Simulation summary

Within DFT-HSE06, BeZn4S3Se2 (space group R3m, no. 160) is found to have a computed smallest direct gap of 2.795 eV and a hole mass (harmonic mean over directions) of 0.429 m_e.

Within DFT-HSE06, Ba2LiAuAs2 (space group P-6m2) is found to have a volume of 27 Å³ per atom.

Within DFT-r2SCAN, ZnGa2GeN4 (space group I-42m, no. 121) is found to have a static dielectric constant of 10.

AgFeI4 (space group I-4) was studied in DFT-r2SCAN (remark: not the ground state), where its largest spin moment on one atom equals 3.767 μB.